{"formula": "wurtzite aluminium nitride", "case": "Re-for-Al substitution (Re_Al), charge -1, spin 5/2, about C3v symmetry, nucleus: N with 3 Al at 1.85 Å and 1 Re at 2.09 Å, 2.09 Å from the atom with the most spin", "xc": "PBEsol on HSE06 geometries", "isotropic ¹⁴N hyperfine coupling a [MHz]": -0.59, "axial ¹⁴N hyperfine coupling b (A∥ = a + 2b) [MHz]": -0.50, "quadrupole coupling eQVzz/h of ¹⁴N [MHz]": 0.86, "net spin on the atom (in its Voronoi cell) [electrons]": 0.221}